Simulation summary

Calculations on Ta2S5 (space group I4/mmm) with PET-OMAD-S (machine-learned potential) yield a formation energy of -0.5 eV per atom.